Simulation summary

Crystal & Symmetry & Theory & Energy of mixing from AlGa3Te3Se and AlGa3S3Se in the P3m1 structure [meV/atom] \\
\hline
monoclinic AlGa₃TeS₂Se & Cm & rev-vdW-DF2 & 15.73 \\